DFT results

crystal & space group & case & theory & remark & defect formation energy [eV] \\
\hline
In$_{3}$Ga$_{2}$Al$_{3}$P$_{8}$ & Pm, monoclinic & neutral P-on-Ga antisite defect (site 1 of 2), 32-atom cell, from the pure elements & DFT-LDA & doubtful: it includes the strain energy of another functional's geometry & 2.28 \\
Ge$_{15}$Si & Cm, monoclinic & neutral missing Si atom, 64-atom cell, Ge-rich & GGA-PBEsol & doubtful: it relaxed to a cell whose proportions differ from the given one's by over 8% & 2.31 \\